r2SCAN run on non-crystalline InGaZnO4 formed by cooling at 270 kelvin per picosecond, O atom (bonded to 1 Ga and 2 Zn; 3.07 Å from the defect) at an O vacancy holding two H (charge +2; as one H on metal and a hydroxyl; the missing O was bonded to 2 In, 1 Ga and 1 Zn; nearest metals Ga at 1.7 Å, Zn at 2.2 Å, In at 2.3 Å, In at 2.3 Å and In at 3.7 Å) (remark: such values missed their lab check; a learned potential made the glass) finished: oxygen-17 quadrupolar coupling C_Q = 5.29 MHz, EFG asymmetry parameter η = 0.78